Task: estimate the r2SCAN result for a (010)-oriented surface of orthorhombic SrAgAsO4 (Cmcm) (top layer a half-occupied layer of O, then Ag).
Answer: displacement of surface oxygen atoms away from the middle of the slab -0.18 angstrom

Q: What does r2SCAN give for a (107)-oriented surface of tetragonal Zr3Cu4Si6 (I4/mmm) (top layer Cu, then ZrSi)?
A: The displacement of surface copper atoms away from the middle of the slab is -0.07 angstrom.

Q: What does r2SCAN+U give for the (101) surface of Sr2CoSi2O7 (P-421m) (ending in O (out of 3 O) over Sr, 2 O (out of 3 O) and Si)?
A: The displacement of surface oxygen atoms away from the middle of the slab is -0.10 angstrom.

Q: What does r2SCAN+rVV10 give for a (20-1)-oriented surface of monoclinic C4H5LiO2 (C2/c) (top layer H (out of H3CO), then HC, H, C, H2CO (out of H3CO) and LiC)?
A: The displacement of surface hydrogen atoms away from the middle of the slab is 0.20 angstrom.

Q: What does r2SCAN+rVV10 give for a (110)-oriented surface of orthorhombic CuHg2AlTe4 (Pmn2_1) (top layer Al, then Te)?
A: The displacement of surface aluminum atoms away from the middle of the slab is -0.79 angstrom.

Task: estimate the r2SCAN result for a (110)-oriented surface of orthorhombic CaTaO2N (Pmc2_1) (top layer O (out of Ca2ON), then Ta, ON, Ca2N (out of Ca2ON) and O).
Answer: displacement of surface oxygen atoms away from the middle of the slab 0.27 angstrom

Task: estimate the r2SCAN+rVV10 result for a (110)-oriented surface of tetragonal Ag2HgSnS4 (I-42m) (top layer a half-occupied layer of Ag, then S).
Answer: displacement of surface silver atoms away from the middle of the slab -0.85 angstrom

Task: estimate the r2SCAN result for a (001)-oriented surface of orthorhombic La2Zn2O5 (Pnma) (top layer 2 O, then O).
Answer: displacement of surface oxygen atoms away from the middle of the slab -0.20 angstrom

Task: estimate the r2SCAN result for a (010)-oriented surface of TiO2(B) (top layer TiO2, then TiO2).
Answer: displacement of surface titanium atoms away from the middle of the slab -0.09 angstrom

Task: estimate the r2SCAN result for a (118)-oriented surface of tetragonal Sr2Cr3As2O2 (I4/mmm) (top layer a half-occupied layer of Cr, then Sr).
Answer: displacement of surface chromium atoms away from the middle of the slab -0.53 angstrom

Q: What does r2SCAN+rVV10 give for a (112)-oriented surface of tetragonal ordered ZnTe0.5Se0.5 (P-4m2) (top layer Zn2TeSe, then Zn2TeSe)?
A: The displacement of surface zinc atoms away from the middle of the slab is -0.52 angstrom, the displacement of surface tellurium atoms away from the middle of the slab is 0.30 angstrom and the displacement of surface selenium atoms away from the middle of the slab is 0.06 angstrom.

Task: estimate the r2SCAN+U result for a (100)-oriented surface of triclinic LuV2O6 (P-1) (top layer O, then O and V).
Answer: displacement of surface oxygen atoms away from the middle of the slab -1.12 angstrom

Q: What does r2SCAN give for a (311)-oriented surface of rocksalt AgCl (top layer a half-occupied layer of Ag, then Cl)?
A: The displacement of surface silver atoms away from the middle of the slab is -1.03 angstrom.

Q: What does r2SCAN give for a (011)-oriented surface of triclinic Mn3Se4 (P-1) (top layer Se, then Mn)?
A: The displacement of surface selenium atoms away from the middle of the slab is 0.02 angstrom.

Task: estimate the r2SCAN result for a (010)-oriented surface of monoclinic double perovskite Sr2CaMoO6 (top layer O, then O and Sr).
Answer: displacement of surface oxygen atoms away from the middle of the slab -0.37 angstrom

Task: estimate the r2SCAN result for a (10-14)-oriented surface of rhombohedral Sc2AsSe (R-3m) (top layer Sc2AsSe, then Sc2AsSe).
Answer: displacement of surface selenium atoms away from the middle of the slab 0.12 angstrom and displacement of surface arsenic atoms away from the middle of the slab 0.15 angstrom

Q: What does r2SCAN give for a (10-12)-oriented surface of trigonal Ca2MgO3 (P-3m1) (top layer Ca2MgO3, then Ca2MgO3)?
A: The displacement of surface calcium atoms away from the middle of the slab is 0.06 angstrom and the displacement of surface magnesium atoms away from the middle of the slab is -0.23 angstrom.

Q: What does r2SCAN give for a (114)-oriented surface of tetragonal AgAl3As2Se2 (P-4m2) (top layer AgAl3As2Se2, then AgAl3As2Se2)?
A: The displacement of surface arsenic atoms away from the middle of the slab is 0.20 angstrom and the displacement of surface silver atoms away from the middle of the slab is -0.52 angstrom.

Q: What does r2SCAN give for a (110)-oriented surface of monoclinic Ca5Pt2 (C2/c) (top layer Ca, then Pt)?
A: The displacement of surface calcium atoms away from the middle of the slab is -0.29 angstrom.

Task: estimate the r2SCAN+U result for the (010) surface of Bi2NiMnO6 (P21/c) (ending in O over O and Bi).
Answer: displacement of surface oxygen atoms away from the middle of the slab -0.40 angstrom

Task: estimate the r2SCAN result for a (10-11)-oriented surface of hexagonal LaGa2 (P6/mmm) (top layer Ga, then La).
Answer: displacement of surface gallium atoms away from the middle of the slab -0.20 angstrom

Q: What does r2SCAN give for a (10-10)-oriented surface of hexagonal ZrRuSi (P-62m) (top layer Zr, then Si)?
A: The displacement of surface zirconium atoms away from the middle of the slab is -0.16 angstrom.

Task: estimate the r2SCAN+U result for a (110)-oriented surface of cubic KTl2MoF6 (Fm-3m) (top layer 2 F, then KTl2MoF2).
Answer: displacement of surface fluorine atoms away from the middle of the slab -0.23 angstrom

Q: What does r2SCAN+U give for a (010)-oriented surface of monoclinic NdNiB5O10 (P2_1/c) (top layer a half-occupied layer of O, then 2 B (out of NiB2O2), O, BO (out of BO2), O (out of BO2), NiO2 (out of NiB2O2), O, a half-occupied layer of O, NdB2, O, O, O, O, NdB2, 2 O, O, NiB2O2, O, BO2 and BO2)?
A: The displacement of surface oxygen atoms away from the middle of the slab is -0.14 angstrom.

Q: What does r2SCAN+rVV10 give for a (010)-oriented surface of monoclinic Cd2ZnTe3 (Cc) (top layer CdZnTe2, then Te)?
A: The displacement of surface cadmium atoms away from the middle of the slab is -0.52 angstrom, the displacement of surface tellurium atoms away from the middle of the slab is 0.22 angstrom and the displacement of surface zinc atoms away from the middle of the slab is -0.58 angstrom.

Q: What does r2SCAN give for a (101)-oriented surface of tetragonal TiSb2 (I4/mcm) (top layer Sb, then Ti)?
A: The displacement of surface antimony atoms away from the middle of the slab is -0.02 angstrom.

Task: estimate the r2SCAN result for a (011)-oriented surface of orthorhombic BaAg2In5 (Immm) (top layer a half-occupied layer of Ba, then In).
Answer: displacement of surface barium atoms away from the middle of the slab -0.31 angstrom

Q: What does r2SCAN give for a (100)-oriented surface of orthorhombic WP2 (Cmc2_1) (top layer a half-occupied layer of WP2, then WP2)?
A: The displacement of surface tungsten atoms away from the middle of the slab is -0.22 angstrom.

Task: estimate the r2SCAN result for a (310)-oriented surface of orthorhombic Bi2TiO5 (Cmc2_1) (top layer O, then O).
Answer: displacement of surface oxygen atoms away from the middle of the slab -0.27 angstrom

Q: What does r2SCAN give for a (100)-oriented surface of cubic PrAu2In (Fm-3m) (top layer a half-occupied layer of Au, then PrIn)?
A: The displacement of surface gold atoms away from the middle of the slab is -0.29 angstrom.

Task: estimate the r2SCAN result for a (1-11)-oriented surface of triclinic ordered TiGe0.125Si0.875 (P-1) (top layer GeSi3, then 4 Ti).
Answer: displacement of surface silicon atoms away from the middle of the slab 0.12 angstrom and displacement of surface germanium atoms away from the middle of the slab 0.20 angstrom

Task: estimate the r2SCAN+U result for a (110)-oriented surface of tetragonal ScZrMoO6 (P4_2nm) (top layer O, then 2 O).
Answer: displacement of surface oxygen atoms away from the middle of the slab -0.18 angstrom